Computed values

r2SCAN shifted to the HSE06 gap gives Li7OF5 (#63) a refractive index at 589 nm (along a) of 1.43, a refractive index at 589 nm (along b) of 1.46 and a refractive index at 589 nm (along c) of 1.46.
r2SCAN+rVV10 shifted to the HSE06 gap gives LaMnInSe3 (P21/m) a refractive index at 589 nm (along b) of 3.11, a refractive index at 589 nm (at 26° from c) of 3.15 and a refractive index at 589 nm (at 17° from a) of 3.25.